Calculations on SnSi3CGe3 (space group No. 8) ((001)-plane biaxial strain: -2.25%, cell clamped out of plane) with GFN1-xTB (tight binding) yield an E_strain of 14.18 meV per atom and a mean in-plane normal stress in the tension-positive convention of -5.255 GPa.
Calculations on TaW2Mo3C6 (space group P3m1) (+1.5% biaxial strain in the (0001) plane, other dimensions held) with r²SCAN (remark: doubtful) yield an E_strain of 12.48 meV per atom.